Simulation summary

## Ti5MoN6 (P-3m1)
r2SCAN results
E$_{form}$: -1.7 eV atom⁻¹

## triclinic Cu$_3$Ag$_3$P$_2$S$_8$ (P1)
r2SCAN results
E$_{form}$: -0.3 eV atom⁻¹

## tetragonal Ca$_4$P$_2$O (I4/mmm)
r²SCAN+rVV10 results
E$_{form}$: -1.9 eV atom⁻¹

## tetragonal MnPrO$_4$ (I4$_1$/amd)
r2SCAN results
E$_{form}$: -2.6 eV atom⁻¹

## tetragonal ordered MgTe$_{0.5}$S$_{0.5}$ (I$\bar{4}$2d)
r²SCAN+rVV10 results
E$_{form}$: -1.3 eV atom⁻¹

## tetragonal ScLiF$_4$ (I4$_1$/a)
r2SCAN results
E$_{form}$: -3.9 eV atom⁻¹

## VFeO$_4$-II
r2SCAN results
E$_{form}$: -2.2 eV atom⁻¹
experimental value: VFeO4 (P-1): formation enthalpy -277.72 kcal/mol (298 K)

## orthorhombic Li$_4$CaB$_2$O$_6$ (Pnnm)
HSE06 results
E$_{form}$: -2.5 eV atom⁻¹